First-principles data

a 4-atom Cu cluster on bare bixbyite In2O3(111), lowest form found, unreacted with the surface by HSE06+D3(BJ)//r²SCAN+rVV10 (remark: the same calculation in r2SCAN+rVV10 missed its lab check) -> binding energy per atom relative to isolated adatoms (positive = bound) 0.20 eV, E_b/n relative to isolated gas-phase atoms (positive = bound) 2.50 eV
the aqueous cleavage of the Ga-O bond of Ga(OH)2(H2O)-OGa(OH)2(H2O) (a cluster model of Ga2O3) by HBr, 3 further explicit waters, etchant at 1 mol/L, its parts already together, a path on which the metal first binds the new group by PBE0-D3(BJ)/SMD//B3LYP-D4 (remark: this method missed its lab check; includes the metal's uptake of water; the metal may hold too few waters; forms with a further bridge, which can be much lower, were left out) -> ΔG_RC relative to isolated reactants (T = 25 °C) -19.0 kJ mol⁻¹, G_rel of the intermediate after coordination of a new non-water ligand to the metal and before bond cleavage (25 °C, reference: separated reactants) -48.3 kJ mol⁻¹, G_rel(TS2) at 25 °C (Ga–O bond rupture, isolated reactants = 0) -9.7 kJ mol⁻¹, relative Gibbs energy of the post-reaction complex (25 °C, separated reactants as zero) -41.2 kJ mol⁻¹
(101)-oriented α-cristobalite SiO2 with a single-silanol surface concentration of 4.9 × 10¹⁴ cm⁻², C atom (in C6H17HfN2O; bonded to 3 H and C; one of 2 alike) of the adsorbed product of the step O-Hf(NEtMe)3* + H2O → O-Hf(NEtMe)2(OH)* + HNEtMe (earlier: Hf(NEtMe)4 binds at O-H and loses NEtMe as HNEtMe), surface concentration Γ = 0.61 nm⁻² by HSE06 ΔSCF on r²SCAN+rVV10 geometries (remark: not checked against measurements; the product may have lower forms) -> C 1s XPS chemical shift with respect to C bonded to 3 H and one C in gaseous tetrakis(ethylmethylamido)hafnium -0.42 eV
the reaction SiHBr2* → SiBr2* + H* on Si-terminated hexagonal MoSi2(10-11) by RPBE//rev-vdW-DF2 (remark: the surface itself rearranges; no saddle, as the path falls straight to the products; the top lies below the separated reactants or products) -> E_max(proposed path) − E(adsorbed reactant) -0.20 eV
RuF5* + AlCl2* -> RuF4* + AlCl2F* on Al-terminated RuAl (100) by RPBE//rev-vdW-DF2 (remark: this method puts whole depositions too far uphill) -> reaction energy for separately adsorbed reactants and products -2.48 eV
gaseous IrCp(NCMe), name: (acetonitrile)(cyclopentadienyl)iridium by B2GP-PLYP-D3(BJ)//ωB97X-D3(BJ) (remark: not checked against measurements) -> ionisation energy (vertical) 5.72 eV, adiabatic ionization potential 5.59 eV
Ni(CH2CHCH2)2* + H* → Ni(CH2CHCH2)* + CH3CHCH2* step on the (110) surface of NiAl with mixed Al/Ni termination by optB88-vdW//rev-vdW-DF2 (remark: the same calculation in rev-vdW-DF2 missed its lab check) -> ΔE‡ from the separately adsorbed reactants 0.60 eV
reactant complex of the gas-phase reaction HfCpCl3 + Si(OOH)(OSiH3)3 → Hf(OOSi(OSiH3)3)CpCl2 + HCl, singlet; second reactant: a molecular model of a hydroperoxide; surface modeled: silica by ωB97X-D3(BJ) -> entropy difference ΔS vs. free reactants (298 K, 1 bar) -250.8 J/(mol K), Hf–O bond length (additional bond between the reactants) 2.33 angstrom, Hf-O MBO (additional reactant–reactant bond) 0.28, Hf–H bond length (additional bond between the reactants) 2.45 angstrom, Hf-H MBO (additional reactant–reactant bond) 0.14, net Hirshfeld charge on the first reactant moiety -0.08 e
rutile O2Sn, V_O–Al_Sn pair, charge +2, spin 1/2, about Cs symmetry, nucleus: Al with 5 O at 1.79 to 2.03 Å, part of the defect, 2.03 Å from the atom with the most spin by PBEsol on HSE06 geometries -> ²⁷Al C_Q 8.32 MHz, spin-up minus spin-down electron count in the atom's Voronoi cell -0.007 electrons
a-Al2O3 with OH coverage of 7.2 nm⁻², Si atom (in C3H9Si; bonded to 3 C, and to O of the surface) of reacted SiMe3Cl (split into C3H9Si (on O) and Cl (with no bond to the surface)), surface concentration Γ = 0.90 nm⁻² by HSE06 ΔSCF on r²SCAN+rVV10 geometries (remark: not checked against measurements; one small patch, and a learned potential made the glass; the surface is metastable, as it has a lower form; other products may be lower) -> Si 2p3/2 CLS (ref.: Si bonded to 3 C and 1 Cl in gas-phase TMSCl) -1.25 eV
gas-phase reaction BH2(NHMe) → BH + MeNH2 by ωB97M(2)//PBE0-D3(BJ) (remark: not checked against measurements) -> heat of reaction at 298 K (ΔH, negative if exothermic) 512.0 kJ mol⁻¹
lanthanum-doped HfO2 in the polar Pca2_1 phase, La on 6.25% of cation sites with compensating V_O on 1.56% of O sites, (111) thin film under +1% epitaxial strain, equal biaxial, one Hf30La2O63 SQS supercell, single-domain, Cartesian 1 along the longest lattice vector of the polar cell, 3 along +P with fluorite as the zero of polarization by LDA (remark: not checked against measurements) -> effective thin-film piezoelectric coefficient d33,f (substrate-clamped, along the surface normal) -1.64 pm/V